1. hydroxylated α-cristobalite SiO2(101) with 4.9 single silanols per nm², reaction O-SbI2* + H2O → O-SbI(OH)* + HI (co-reactant's ligand exchange; following O-H* + SbI3 → O-SbI2* + HI; the grafted Sb is bonded to one O of the surface), 1.63 nm² cell: transition-state theory on ωB97M-V//r2SCAN+rVV10 with a CCSD(T) cluster correction (remark: r2SCAN+rVV10 missed its lab check on barriers; a lower path may exist) log10 of the gas-surface reaction rate in s⁻¹ per free site at a reactant gas pressure of 1 Torr and 100 °C -6.1, log10 of the gas-surface reaction rate in s⁻¹ per free site at a reactant gas pressure of 1 Torr and 200 °C -4.6, log10 of the gas-surface reaction rate in s⁻¹ per free site at a reactant gas pressure of 1 Torr and 300 °C -3.6, log10 of the gas-surface reaction rate in s⁻¹ per free site at a reactant gas pressure of 1 Torr and 400 °C -2.9, log10(k/s⁻¹) from the adsorbed state at 100 °C -3.4, log10(k/s⁻¹) from the adsorbed state at 200 °C -0.2
2. substitutional C on an O site with added H near the amorphous Al2O3/amorphous InGaZnO4 interface, 2.8 Å into the amorphous InGaZnO4 from interface 1: HSE06 hybrid DFT (remark: one site in one model; the passivant doesn't stay bonded at the defect) net spin magnetic moment in charge state +5 0.00 Bohr magnetons
3. rhombohedral perovskite LaAlO3, H_i–v_Al pair, charge -2, atom: Al with 6 O at 1.81 to 1.93 Å, 3.8 Å from the defect: HSE06 ΔSCF on r2SCAN geometries (remark: such values missed their lab check, which had only other elements) Al 2p XPS chemical shift relative to the defect-free host -0.52 eV
4. clean (0001)-oriented α-Al2O3 slab, ligand transfer O* + COF2 → O-COF* + F*, which hands F to a top Al atom (originally bonded to 3 O), 1.37 nm² cell: r2SCAN+rVV10 (remark: the saddle covers only a later part of the step) ZPE(TS) − ZPE(adsorbed state) -0.02 eV, zero-point vibrational energy correction to the TS energy, with separated reactants as the zero of energy 0.03 eV
5. gaseous GaMe2(iPr), name: isopropyldimethylgallium: binary-encounter-Bethe (BEB) theory on G0W0 levels//ωB97X-D3(BJ) (remark: not checked against measurements) electron-impact ionization rate constant (Maxwellian EEDF, T_e = 2 eV) 4.9e-16 m³/s, electron-impact ionization rate constant (Maxwellian EEDF, T_e = 3 eV) 3.9e-15 m³/s, electron-impact ionization rate constant (Maxwellian EEDF, T_e = 5 eV) 2.6e-14 m³/s, electron-impact ionization rate constant (Maxwellian EEDF, T_e = 10 eV) 1.3e-13 m³/s
6. near-interfacial V_O in an amorphous Al2O3/InGaZn4O7 bilayer, both layers amorphous, 0.4 Å into the amorphous Al2O3 from interface 2: HSE06 hybrid DFT (remark: one site in one model; a metastable level; the defect moves or rebonds away from this site; this method missed its lab check) Fermi level above the amorphous InGaZn4O7 VBM at which charge states +1 and 0 have equal formation energy 2.42 eV
7. the reaction Ru(Me-amd)2(CO)2* → Ru(Me-amd)(CO)2* + Me-amd* on Ru(10-15) precovered with 11.8 H per nm², 1.69 nm² cell, Me-amd: N,N'-dimethylacetamidinate: harmonic transition-state theory on r2SCAN+rVV10//rev-vdW-DF2 (remark: the same calculation in rev-vdW-DF2 missed its lab check on clean surfaces' barriers; an adsorbed state may be short-lived; the barrier may be far too high, as the path may not begin at the reactant's lowest pose; the saddle has no imaginary mode on a rigid slab; may be too fast, as any rise to the separated fragments isn't counted) log10(k_f/s⁻¹) at 200 °C 6.4, log10(k_f/s⁻¹) at 300 °C 7.6, log10(k_f/s⁻¹) at 400 °C 8.5
8. reaction of [TaO(OH)4(H2O)]⁻ with C2H4O3 in water to give [Ta(C2H2O3)(OH)4]⁻ and 2 H2O, ligand, in any protonation state: glycolate: r2SCAN-D4/SMD//B3LYP-D4 with 12 explicit outer waters (remark: not checked against measurements, and ωB97M-V/SMD's mean absolute error on binding constants is 2.5 log units) log_10 K (25 °C) 10.3
9. [VO(C6H5O7)(OH)(H2O)]⁻ dissolved in water, octahedral, singlet, ligand bound by 1 alcohol O and 2 carboxyl O, protonated at carboxyl O; ligand, in any protonation state: citrate: B3LYP-D4/C-PCM with 12 explicit outer waters mean bond length from V to the ligand's alcohol O 1.816 Å, average V–O(carboxyl) bond length 2.156 Å, average V–O(oxo) bond length 1.581 Å, mean bond length ⟨V–OH⟩ 1.800 Å, average V–O_w bond distance 2.059 Å, no. of H-bonds donated to outer H₂O 3
10. unsupported (010) nanosheet comprising 6 cationic layers of orthorhombic Pca21-ZrO2, polar axis c, at -1.5% biaxial strain, bare: PBEsol on r2SCAN+rVV10 geometries (remark: not checked against measurements; it may have no barrier to the lower form; only metastable) surface energy σ (mean of both faces, relative to the equally strained crystal) 1.78 J/m2, relative energy (unstrained monoclinic P21/c bulk taken as zero) 546.8 meV per cation, magnitude of the vacuum potential step across the slab 0.00 eV
11. clean Si(001)-2×1, band of the Ge-Si stretch of SiH bonded to two Cl and Ge (one mode per cell) at the reacting site after the step SiH2Cl2(g) → SiHCl2* + H* (at the two atoms of one dimer (bare Ge and bare Ge)), 2.4 nm² cell: rev-vdW-DF2 (remark: the product may have lower forms) mean bond length ⟨r⟩ of the stretching bonds 2.372 Å
12. near-interface C_Si defect in SiO2/4H-SiC(1-100), 1.3 Å into the amorphous SiO2 from interface 1, at a site bonded to 4 O: r2SCAN meta-GGA (remark: one site in one model; one charge is only metastable; the same calculation in HSE06 missed its lab check) +1/0 CTL referenced to the 4H-SiC VBM -0.59 eV
13. TiSi (titanium silicide) (Pnma, No. 62), Y diffusion via vacancies, on Ti's site, paired with a vacancy of Ti, axes b < c < a, rich limits set by the pure elements or spontaneous vacancies, ignoring other compounds: optB86b-vdW on r2SCAN geometries (remark: the same calculation in r2SCAN missed its lab check; diffusion in real samples may be far faster) E_a for diffusion, equilibrium c_v, Ti-rich 6.42 eV, E_a for diffusion, equilibrium c_v, Si-rich 4.87 eV
14. a-InGaZnO4 obtained at a quenching rate of 270 K ps⁻¹, metal atom (of those within 4 Å) whose 1s level changes most at interstitial H (charge +1): r2SCAN ΔSCF (remark: not checked against measurements; a learned potential made the glass; some sites include a lasting rearrangement of the glass) dispersion (1 s.d.) of gallium 2p core-level shifts among the 14 such sites occupied by gallium 0.20 eV, dispersion (1 s.d.) of zinc 2p core-level shifts among the 13 such sites occupied by zinc 0.29 eV
15. Cl_i in an Ru(0001)/a-HfO2/Ru(0001) stack, 1.8 Å from the electrode's outer plane at interface 1, 10.5×10¹³ per cm²: HSE06 hybrid DFT (remark: one site in one model; run without spin) number of electrons the electrode gains from the defect, from Bader analysis -0.40, net Bader charge of the Cl atom -0.46 e
16. amorphous gallium-zinc oxide (1:1 Ga:Zn), O atom (bonded to 3 Ga and 1 Zn; 3.47 Å from the defect) at an O vacancy (charge +2; the missing O was bonded to 2 Ga and 1 Zn; nearest metals Zn at 1.6 Å, Ga at 2.2 Å, Ga at 2.6 Å, Zn at 3.2 Å and Ga at 3.3 Å): r2SCAN meta-GGA (remark: not checked against measurements; a learned potential made the glass; includes a lasting rearrangement of the glass; without the cell's charged background, about 0.2 eV higher per unit of positive charge; with the core hole its sign may differ) ΔE_B(O 1s, initial state) with respect to the pristine-film O average 1.18 eV, initial-state O 1s core-level binding energy shift relative to the same atom in the defect-free structure -0.07 eV
17. ZrO2:Ti (Pca2₁, Ti on 12.5% of cation sites), (111) film at +2% biaxial strain, one quasi-random Zr28Ti4O64 cell, uniform polarization reversal through the tetragonal structure: DFT-LDA (remark: the same calculation in r2SCAN+rVV10 missed its lab check; the polar phase is strongly distorted; real films switch at far lower fields) theoretical intrinsic coercivity from the steepest slope of the polarization-reversal path, forward 6.5 MV/cm, intrinsic E_c from the steepest slope of the path (backward) 6.7 MV/cm
18. surface reaction Rh(CH2CHCH2)3(ads) + O(ads) → Rh(CH2CHCH2)2(ads) + CH2CH(CH2)O(ads) on Rh(100): rev-vdW-DF2 (remark: this method puts whole depositions too far uphill; a bond is so stretched that an adsorbate may be little more than its pieces) energy of reaction with all species adsorbed separately -0.12 eV
19. Ta (Im-3m, No. 229), Cr hopping between interstitial positions: r2SCAN meta-GGA (remark: not checked against measurements; activation energies built on it missed their lab check) 3D migration barrier 0.33 eV
20. V_O near the a-Al2O3/β-Ga2O3(-201) interface, 1.1 Å into the amorphous Al2O3 from interface 1, at a site bonded to 3 Al: TASK (remark: one site in one model; not converged with the cell's size; a lower structure may be missing; the same calculation in HSE06 missed its lab check) U_eff = E(q+1) + E(q−1) − 2E(q) at q = +1 -0.56 eV
21. gas-phase oxidative addition Ir(EtCp)(CO) + SiH4 → IrH(EtCp)(SiH3)(CO): ωB97M-V//ωB97X-D3(BJ) (remark: this method missed its lab check on activation energies; strong spin-orbit coupling is left out) activation enthalpy at 298 K relative to the separated reactants on the triplet surface 6.9 kJ mol⁻¹
22. bilayer of α-In2Se3-type In2Te3 (fourfold side up) on α-In2Se3-type In2Te3 (fourfold side down) in AbBcA BcAaB stacking, sites lettered from the bottom, anions in capitals: rev-vdW-DF2 (remark: not checked against measurements; a layer's own planes slip at some shifts, so it may keep its form only by symmetry) theoretical VBM–CBM gap 0.31 eV
23. hydroxylated monoclinic HfO2 (-111) facet with 2.3 terminal OH and 2.3 μ-OH groups per nm², W atom (in Cl4W; bonded to 4 Cl, and to 2 O of the surface) of the adsorbed product of the step O-H* + WCl5 → O-WCl4* + HCl, coverage 0.76 per nm²: HSE06 ΔSCF on r2SCAN+rVV10 geometries (remark: its lab check passed, but had no case like this; its calibration, in a metal, may not carry over; the product may have lower forms; about the mean of a spin-split line; less sure for a transition metal in a compound) BE(W 4f7/2) relative to E_vac of the surface prior to adsorption (single-line experimental calibration) 39.84 eV
24. reaction Si2Cl6* → 2 SiCl3* on Ni/Si-terminated NiSi(111) precovered with 1.9 Me-amd per nm², 1.54 nm² cell, Me-amd: N,N'-dimethylacetamidinate: optB88-vdW//rev-vdW-DF2 (remark: the same calculation in rev-vdW-DF2 missed its lab check on clean surfaces' barriers; the search may have missed a lower arrangement of the layer; only an estimate, as no saddle converged; the clean surface's cell may differ in width; the clean surface's value is doubtful) change in transition-state energy from the clean surface, with both energies relative to the gas -0.31 eV